r²SCAN ΔSCF on r²SCAN+rVV10 geometries gives an In atom (bonded to 3 Cl, and to 2 O of the surface) of intact adsorbed InCl3 on amorphous HfO2 with 6.7 OH per nm² (coverage 0.84 per nm²) (remark: not checked against measurements; one small patch, and a learned potential made the glass) an indium 3d5/2 core-electron binding energy shift (ΔCEBE) from In bonded to 3 Cl in gaseous InCl<sub>3</sub> of -3.14 eV, an initial-state term of ΔE<sub>B</sub>(In 3d5/2) relative to In attached to 3 Cl in InCl<sub>3</sub> gas of -1.99 eV and an electronic relaxation part of the indium 3d5/2 XPS shift, referenced to In attached to 3 Cl in InCl<sub>3</sub> vapour of -1.15 eV.
optB88-vdW on rev-vdW-DF2 geometries predicts that an ordered monolayer of the sulfonic acid C10H5F17O3S (R-SO3H → RSO3* + H*, R = 1H,1H,2H,2H-perfluorodecyl, H* on a surface anion) on bare rutile GeO<sub>2</sub>(110) (remark: this kind of calculation missed its lab check; sensitive to the slab's thickness) has a most favourable monolayer density in terms of energy per molecule (of 2.24, 2.8 and 3.74) of 2.80 molecules/nm².
CCSD(T)//ωB97X-D3(BJ) predicts that the GeCl<sub>2</sub>(NSi<sub>2</sub>H<sub>6</sub>)⁺ + Cl + 2e⁻ channel in electron ionization of gaseous GeCl<sub>3</sub>(NSi<sub>2</sub>H<sub>6</sub>) (remark: not checked against measurements) has a thermodynamic threshold energy at 0 K of 11.41 eV.
ωB97X-D3(BJ) gives the gas-phase ligand exchange Mo(CH2CHCH2)Cp(CO)2 + TiCl<sub>4</sub> → MoCpCl(CO)2 + Ti(CH<sub>2</sub>CHCH<sub>2</sub>)Cl<sub>3</sub> a d(Mo-C) for the reacting bond of reactant 1 of 2.20 Å, a Mayer bond index for the Mo-C bond that reacts in the first reactant of 1.98, a Hirshfeld charge of Mo in the first reactant of 0.38 e, a d(Ti–Cl) of the reacting bond in the second reactant of 2.16 Å, a Mayer bond order in reactant 2 of the Ti–Cl bond involved in the reaction of 1.20 and a Hirshfeld charge on Ti in the second reactant of 0.42 e.
rev-vdW-DF2//r²SCAN+rVV10 gives the ligand transfer F* + Sn(acac)2 → acac* + SnF(acac), which hands acac to a top Mg atom (originally bonded to 5 F) on MgF<sub>2</sub>(110) surface (1.58 nm² supercell) (remark: not checked against measurements) an energy of the lowest-energy bound state located relative to the separated reactants of -2.43 eV and an E(separated products) − E(most strongly bound state found) of 1.95 eV.
PW6B95-D3(BJ)//ωB97X-D3(BJ) predicts that an intermediate of the gas-phase reaction CoCp(CO)2 + Si(OH)(OSiH3)3 → Co(OH)(CO)2 + Si(OSiH3)3(cyclo[CHCHCHCHCH]) (singlet, with both the old and the new bonds, off the path; second reactant: a molecular model of a lone silanol; surface modeled: silica) (remark: not checked against measurements) has a H − H(separated reactants) at 298 K of 185.7 kJ/mol.
harmonic transition-state theory on r²SCAN+rVV10//rev-vdW-DF2 predicts that the reaction RhCl(CO)2* → Rh(CO)2* + Cl* on Rh(211) precovered with 7.5 NH per nm² (1.07 nm² cell) (remark: the same calculation in rev-vdW-DF2 missed its lab check on clean surfaces' barriers; the layer rearranges into a higher form than its reference, and a lower one may exist; the slab's lower magnetic state isn't used; may be too fast, as any rise to the separated fragments isn't counted) has a decadic logarithm of the reactive sticking coefficient at 300 °C in the absence of blocking by the layer of 0.0.
G0W0 from r²SCAN + r²SCAN+rVV10 relaxation energies predicts that Pd<sub>i</sub> in gamma-indium monoselenide in No. 160 (remark: a lower state may be missing; less sure for a partly filled d or f shell; not converged with the cell's size; not checked against measurements) has a charge-state transition level (+1/0) referenced to the VBM of 0.24 eV.
HSE06-D3(BJ)//r²SCAN+rVV10 gives the etch step ClF3(g) → ClF2 (on a further N) + F (on the site's own Si), with none of the surface's bonds parted (the first reaction of ClF3 near the Si-N back bond of (*N)SiF3; once the site has reacted with 2 HF) on amorphous Si<sub>3</sub>N<sub>4</sub> with surface concentrations [F] = 4.3 nm⁻² and [NH] = 4.3 nm⁻² (initial Si coordination: F at 1.57, F at 1.58, F at 1.58, N at 1.67 Å, lateral cell area 1.16 nm²) (remark: not checked against measurements; one patch of a glass that a learned potential made; one site of one small amorphous model; the surface is metastable, as it has a lower form) an E<sub>ads</sub> = E(surface + reactant) − E(surface) − E(reactant) of -0.83 eV.
HSE06 ΔSCF on r²SCAN+rVV10 geometries predicts that a Hf atom (in a molecule with no bond to the surface; bonded to 4 N) of intact adsorbed Hf(NEt2)4 on hydroxylated alpha-phase Al<sub>2</sub>O<sub>3</sub> (0001) with 15.3 × 10¹⁴ bridging OH groups per cm² (surface coverage 0.73 nm⁻²) (remark: its lab check passed, but had no case like this; its calibration, in a metal, may not carry over; less sure for a transition metal in a compound) has a BE(Hf 4f7/2) relative to E<sub>vac</sub> of the surface prior to adsorption (single-line experimental calibration) of 19.57 eV.
r²SCAN+rVV10//rev-vdW-DF2 gives the elementary step W(CH<sub>3</sub>)<sub>6</sub>* → W(CH<sub>2</sub>)(CH<sub>3</sub>)<sub>5</sub>* + H* on tetragonal WSi<sub>2</sub>(112) (Si termination) with CH<sub>3</sub> pre-adsorbed at 4.8 per nm² (supercell area of 1.24 nm²) (remark: the same calculation in rev-vdW-DF2 missed its lab check on clean surfaces' barriers; a lower path, on which other bonds change too, may exist) an energy barrier for the surface reaction from the adsorbed initial state of 2.35 eV and an energy of the activated complex relative to the reactant in the gas phase of 1.96 eV.
DFT (PBEsol) predicts that tetragonal CuAl<sub>2</sub> (copper dialuminide) in No. 140 (C16-type, [001] tensile loading, transverse and shear stresses relaxed) (remark: the same calculation in r2SCAN missed its lab check; the structure may change to another form before the highest stress; the functionals may not fail in the same way) has an ideal tensile strength (ITS, first local maximum in true stress) of 8.38 GPa.
r²SCAN on r²SCAN+rVV10 geometries predicts that an O atom (in a molecule with no bond to the surface; bonded to C and Si; accepting an H bond from O; one of 2 alike) of intact adsorbed SiMe2(OMe)2 on α-cristobalite SiO2(101) with 4.9 single silanols per nm² (coverage 0.61 per nm²) has an O Bader charge (ground state) of -1.39 e, a final-state Bader charge of O, including the core-hole charge of -0.79 e, a change in adsorbate Bader electron population from the ground state to the core-hole state (overestimates electron transfer) of 0.08 and a peak-to-peak variation of the initial-state oxygen 1s shift among like atoms of 0.09 eV.
binary-encounter-Bethe (BEB) theory on G0W0 levels//ωB97X-D3(BJ) gives gaseous SiF4(py) (name: tetrafluoro(pyridine)silicon) (remark: not checked against measurements) a k<sub>iz</sub> (Maxwellian, T<sub>e</sub> = 2 eV) of 1.7e-16 m³/s, a k<sub>iz</sub> (Maxwellian, T<sub>e</sub> = 3 eV) of 1.8e-15 m³/s, a k<sub>iz</sub> (Maxwellian, T<sub>e</sub> = 5 eV) of 1.5e-14 m³/s and a k<sub>iz</sub> (Maxwellian, T<sub>e</sub> = 10 eV) of 9.9e-14 m³/s.
r²SCAN ΔSCF on r²SCAN+rVV10 geometries predicts that a surface O atom (bonded to Zn and Ga, and to Ti of the adsorbate; 0.5 Å below the adsorbate-free surface's top heavy atom) beside the adsorbed product of the step O-Ti(NMe2)3* + H2O → O-Ti(NMe2)2(OH)* + HNMe2 (earlier: Ti(NMe2)4 binds at O-H and loses NMe2 as HNMe2) on InGaZnO<sub>4</sub> (amorphous, 6.9 surface OH per nm²) (surface coverage 0.86 nm⁻²) (remark: its lab check passed, but had no case like this; one small patch, and a learned potential made the glass; the surface is metastable, as it has a lower form; the product may have lower forms) has a BE(O 1s) relative to E<sub>vac</sub> of the surface prior to adsorption (single-line experimental calibration) of 534.61 eV, an O 1s binding energy shift relative to the substrate peak of 0.07 eV, an O 1s XPS shift due to initial-state effects, measured from the substrate's own peak of -0.11 eV and a ΔBE_final(O 1s) vs. substrate peak of 0.18 eV.
HSE06 ΔSCF on r²SCAN geometries predicts that an O atom (neighbours Zn at 1.97 Å (which has 3 O), Zn at 2.13 Å (5 O), Zn at 2.13 Å (4 O), In at 2.17 Å (6 O), Zn at 2.50 Å (5 O); 2.51 Å from the defect) at an O vacancy with one H 2.3 Å away (charge -1; as H on metal; the missing O was bonded to 1 In and 3 Zn; the metals nearest to the vacant site are In at 1.5 Å, Zn at 1.7 Å, Zn at 1.9 Å, Zn at 2.4 Å and Zn at 3.4 Å) in amorphous In-Zn oxide (In:Zn = 1:1) (remark: not checked against measurements; a learned potential made the glass; it may ionize in a larger cell; metals trap two of the electrons, and in HSE06 such forms are almost never as stable as charge +1; without the cell's charged background, about 0.2 eV higher per unit of positive charge) has an O 1s BE shift vs. mean O BE of the defect-free film of -0.27 eV.